Calculated properties

| Compound | Symmetry | System | Method | Remark | Result |
|---|---|---|---|---|---|
| LaTaCuSi | Cmmm | - | r2SCAN | - | energy of formation -0.43 eV per atom |
| RbLu(NO3)4 | P-421c, #114 | - | HSE06 | - | energy of formation -0.96 eV per atom |
| Sc5MgSi | C2/m | - | r2SCAN | - | net moment 0.21 μB per atom |
| Li3Co3Ga4 | P-3, #147 | - | r2SCAN | - | energy of formation -0.17 eV per atom |
| ReIrAl4 | F222, #22 | - | r2SCAN | - | energy of formation -0.67 eV per atom |
| CrIr2O7 | Cmc21, #36 | - | r2SCAN+rVV10 | - | density 8.50 g/cm³; energy above competing phases 114 meV/atom; cohesive energy 5.06 eV/atom; states at Fermi level 0.36 per eV per atom |
| Ba3Ir2O9 | R-3m | (0001) surface | r2SCAN | - | ionization potential 4.24 eV |
| Cu15Fe3Sc16AlTiO38N | P3 | - | r2SCAN+U | the magnetic order is undecided | largest atomic moment 3.75 μB; magnetisation 0.06 T; lead of parallel spins over the best other order -336 meV per magnetic atom |
| Fe4OTe5 | Pmc21, #26 | - | r2SCAN | - | volume 29.4 Å³ per atom |
| AlVO4 | I-4 | - | r2SCAN | - | volume 20.4 Å³ per atom |
| patronite VS4 | - | - | a test of r2SCAN+rVV10's magnetic order (no splitting calculated) | not an altermagnet | mean altermagnetic splitting in HSE06 0.000 eV |
| Mn22GaB6 | F-43m | - | r2SCAN | - | energy of formation -0.14 eV per atom |
| LaAuRuO4 | Pmc21 | - | r2SCAN+U | - | calculated band gap 0.00 eV |
| Cu3Zn2O5 | C2, #5 | - | r2SCAN | - | net moment 0.00 μB per atom |
| Mn4N3 | Pm-3m, #221 | - | r2SCAN | - | energy of formation -0.53 eV per atom |
| FeP3O9 | Cc | - | r2SCAN+U | - | largest altermagnetic splitting 0.06 eV; mean altermagnetic splitting 0.007 eV; lead of the best altermagnetic order over the best other 0.6 meV per magnetic atom |
| RhInSb2 | Immm | - | r2SCAN+rVV10 | - | net moment 0.00 μB per atom |
| Ni8MnAlO8(BO3)2 | Pm, #6 | - | HSE06 | - | net moment 0.15 μB per atom |
| CdMn3S4 | P3m1 | - | r2SCAN+rVV10 | - | shear modulus 16 GPa; Young's modulus 45 GPa |
| Mg5Se3S2 | R-3m | - | r2SCAN+rVV10 | - | calculated least direct gap 3.41 eV |
| Fe4Co3Ni | Im-3m, #229 | - | r2SCAN | - | energy of formation -0.15 eV per atom |
| InCrF6 | R-3 | - | r2SCAN | - | energy of formation -2.97 eV per atom |
| CrGa4Ge | C2/m, #12 | - | r2SCAN | - | volume 18.6 Å³ per atom |
| FeGa2 | P4/mmm, #123 | - | r2SCAN | - | density 7.35 g/cm³; cohesive energy 3.54 eV/atom; states at Fermi level 0.27 per eV per atom |